Simulation summary

Calculations on O at the (11-22)[1-100] symmetric tilt grain boundary of hcp Ru (substitutional at the most compressed Ru site, one solute per 0.95 nm²) with DFT (r2SCAN) (remark: this method missed its lab check) yield a segregation energy from an interstitial site in bulk Ru (negative if bound) of 0.30 eV.